r2SCAN gives ordered MgTe₀.₅Se₀.₅ (space group R3̄m, #166) a volume of 23.4 Å³ per atom. PBE gives LiUIr₂ (space group Fm3̄m, #225) a density of 15.36 g/cm³, an energy above competing phases of 91 meV/atom, a cohesive energy of 6.00 eV/atom and a states at Fermi level of 1.58 per eV per atom.